Crystal & Symmetry & Theory & Remark & Result \\
\hline
ordered Ba1.5Sr0.5Ag2Se3 & Cm & AM05 & doubtful: it includes the strain energy of another functional's geometry & ΔHf -1.2 eV atom⁻¹ \\
ordered Sc0.5In0.25Al0.25N & P2/m & GGA-PBEsol & - & Debye temperature (elastic) 729.1 K \\